First-principles data

PbF4 (I4/mmm), sheet, 3 layers by PBE+D3(BJ) (remark: doubtful) → hole mass (harmonic mean over directions) 5.375 m_e
C1 Hf2 N3 Zr2 (R3m) by r2SCAN meta-GGA → density of states within about 0.2 eV of the Fermi level 0.276 states/eV per atom